Crystal & Space group & Theory & Result \\
\hline
Tl2AgF6 & P42/mnm & DFT-r2SCAN & shortest Tl–F bond length 2.24 Å; shortest Ag–F bond length 2.34 Å \\
potassium bismuth cadmium chloride KBiCdCl$_6$ & P$\bar{3}$1c & r2SCAN+rVV10 & shortest Cd–Cl bond length 2.63 Å; shortest Bi–Cl bond length 2.72 Å; shortest K–Cl bond length 3.09 Å \\
Cs2Sc2ZrS6 & C2/m & r2SCAN+rVV10 & shortest Zr–S bond length 2.57 Å; shortest Sc–S bond length 2.59 Å; shortest Cs–S bond length 3.43 Å \\
copper magnesium vanadium oxide Cu$_4$Mg$_2$V$_6$O$_{21}$ & P1 & r2SCAN+U & shortest V–O bond length 1.64 Å; shortest Cu–O bond length 1.92 Å; shortest Mg–O bond length 1.99 Å \\
La-Pt-Ga compound La$_3$Pt$_4$Ga$_7$ & C2/m & DFT-r2SCAN & shortest Pt–Ga bond length 2.51 Å; shortest La–Pt bond length 2.95 Å; shortest La–Ga bond length 3.13 Å \\
C6H18N4O7S2 & P-1 & r2SCAN+rVV10 & shortest C–H bond length 1.08 Å; shortest O–N bond length 1.25 Å; shortest O–S bond length 1.43 Å; shortest C–N bond length 1.49 Å; shortest N–S bond length 1.57 Å \\
thallium silver bismuth bromide TlAgBiBr$_6$ & P$\bar{3}$1c & r2SCAN+rVV10 & shortest Ag–Br bond length 2.79 Å; shortest Bi–Br bond length 2.87 Å; shortest Tl–Br bond length 3.03 Å \\
rubidium bismuth selenide Rb$_8$Bi$_2$Se & Immm & r2SCAN+rVV10 & shortest Rb–Se bond length 3.40 Å; NN Rb–Rb separation 3.66 Å; shortest Rb–Bi bond length 3.78 Å \\
sodium lithium titanium selenide Na$_3$LiTi$_2$Se$_6$ & C2/m & DFT-r2SCAN & shortest Ti–Se bond length 2.57 Å; shortest Li–Se bond length 2.74 Å; shortest Na–Se bond length 2.86 Å \\
C$_{14}$H$_{11}$GdN$_2$O$_{11}$ & P$\bar{1}$ & r2SCAN+rVV10 & shortest H–O bond length 0.97 Å; shortest H–C bond length 1.08 Å; shortest C–O bond length 1.22 Å; shortest N–C bond length 1.33 Å; NN C–C separation 1.38 Å; shortest Gd–O bond length 2.37 Å \\
germanium arsenide & R$\bar{3}$m & r2SCAN+rVV10 & NN Ge–Ge separation 2.44 Å; shortest Ge–As bond length 2.45 Å \\
Y16Se16F15 & Pm & DFT-r2SCAN & shortest Y–F bond length 2.23 Å; shortest Y–Se bond length 2.81 Å \\
rubidium titanium niobium oxide RbTiNbO$_5$ & Pnma & DFT-r2SCAN & shortest Nb–O bond length 1.78 Å; shortest Ti–O bond length 1.78 Å; shortest Rb–O bond length 2.91 Å \\
nickel vanadium selenide NiVSe$_2$ & P2$_1$/m & DFT-r2SCAN & shortest Ni–Se bond length 2.35 Å; shortest V–Se bond length 2.50 Å \\
Fr2Hg2F7 & C2/m & DFT-r2SCAN & shortest Hg–F bond length 2.02 Å; shortest Fr–F bond length 3.02 Å \\
Ca-Ag-Au compound Ca$_3$Ag$_8$Au & R3m & DFT-r2SCAN & NN Ag–Ag separation 2.78 Å; shortest Ca–Ag bond length 3.11 Å; shortest Ag–Au bond length 3.16 Å \\